FeCoSe₄ (#14)
functional: DFT-r2SCAN
density of states at the Fermi level: 0.28 per eV per atom

In₈AgLa₂ (#123)
functional: DFT-r2SCAN
spectral width of the hyperbolic regime: 0.00 eV
absorptive part ε2 of the interband dielectric function averaged from 800 to 2500 nm: 49

NpSc₃Tl₃Se₈ (#166)
functional: r²SCAN+rVV10
zz component of the Tl electric-field-gradient tensor in its principal axis system: -7.21 ×10²¹ V/m²
Tl quadrupolar asymmetry parameter ηQ: 0.14
zz component of the Sc electric-field-gradient tensor in its principal axis system: -0.21 ×10²¹ V/m²
Sc quadrupolar asymmetry parameter ηQ: 0.43
magnitude of e²qQ/h at the Sc site: 1.11 MHz
highest Sc NQR frequency: 0.233 MHz

SnFeF₄ (#15)
functional: r²SCAN+U
electron effective mass along the c axis: 0.38 m_0
electron effective mass along the b axis: 1.5 m_0
conduction-band effective mass along the bc-plane normal: 14 m_0

RhRbSeS (#160)
functional: DFT-HSE06
calculated band gap: 2.0 eV

ThLi₂Rb₂S₄ (#12)
functional: r²SCAN+rVV10
me*: 0.99 m_0

NaPrP2S6 (P21/c)
functional: DFT-r2SCAN
elastic constant C11: 35.8 GPa
elastic constant C12: 17.0 GPa
elastic constant C13: 20.8 GPa
elastic constant C22: 51.5 GPa
elastic constant C23: 28.2 GPa
elastic constant C33: 56.9 GPa

Mg2AgAl (Amm2)
functional: DFT-r2SCAN
formation energy: -0.1 eV atom⁻¹